First-principles data

| formula | space group | case | functional | remark | defect formation enthalpy ΔHf [eV] |
|---|---|---|---|---|---|
| Cu4P2Sc | P42/mnm, tetragonal | neutral antisite P on the Cu sublattice, vs. pure elements, 28 atoms/cell | PET-OMat-S (machine-learned potential) | - | 1.74 |
| AuLa2MnN | P4/mmm, tetragonal | neutral missing N atom, vs. pure elements, 30 atoms/cell | DFT (PBEsol) | - | 4.18 |
| AuV5 | Cmmm, orthorhombic | neutral antisite Au on the vanadium sublattice (site 2 of 3), gold-rich, 24 atoms/cell | DFT (PBEsol) | - | 0.30 |
| LaMn4Si4Y | P4/mmm, tetragonal | neutral antisite Si on the Mn sublattice, vs. pure elements, 30 atoms/cell | DFT (PBEsol) | - | 0.41 |
| Ge6SSe4Te | P1, triclinic | neutral native Te interstitial, vs. pure elements, 24 atoms/cell | DFT-LDA | doubtful: it includes the strain energy of another functional's geometry | 2.82 |
| Sn3Si11 | I-4m2 | neutral Si vacancy (site 6 of 6), 28-atom cell, Sn-rich | DFT (PBEsol) | - | 3.17 |
| Hf4CuZn | P4/mcc | neutral Zn-on-Hf antisite, 24-atom cell, from the pure elements | HSE06 hybrid DFT | doubtful: it includes the strain energy of another functional's geometry | 0.21 |
| Y2ZrN3 | I4/mmm | neutral Zr vacancy, 30-atom cell, from the pure elements | BEEF-vdW | doubtful: it includes the strain energy of another functional's geometry | 3.55 |
| Zr4Ag | I4/mmm | neutral C interstitial, 25-atom cell, Zr-rich | OFR2 | doubtful: it includes the strain energy of another functional's geometry | -1.65 |
| C4GaV8 | P-1, triclinic | neutral missing vanadium atom (site 2 of 4), vs. pure elements, 26 atoms/cell | r²SCAN+SOC | doubtful: it includes the strain energy of another functional's geometry | 3.53 |
| HgS4Te4Zn7 | P3m1, trigonal | neutral Cu interstitial defect, vs. pure elements, 48 atoms/cell | PBEsol+D3(BJ) | doubtful: it includes the strain energy of another functional's geometry | 1.44 |
| AgCa6Ga5 | Cmmm, orthorhombic | neutral missing Ca atom (next to 2 Ag and 6 Ga), vs. pure elements, 36 atoms/cell | DFT (PBEsol) | doubtful | 1.89 |
| N5Nb4V | P-6m2, hexagonal | neutral H interstitial defect, vs. pure elements, 40 atoms/cell | AM05 | doubtful: it includes the strain energy of another functional's geometry | 0.65 |
| MgScS2 | R-3m | neutral S interstitial, 28-atom cell, from the pure elements | r²SCAN+rVV10 | - | 1.76 |
| Ge2O8SiSn | Cmmm, orthorhombic | neutral Li interstitial defect, vs. pure elements, 24 atoms/cell | r2SCAN meta-GGA | doubtful: it includes the strain energy of another functional's geometry | 0.53 |
| Al2Ga3N2P3 | I-4m2, tetragonal | neutral antisite N on the P sublattice (next to 4 Ga), vs. pure elements, 50 atoms/cell | DFT (PBEsol) | - | -0.20 |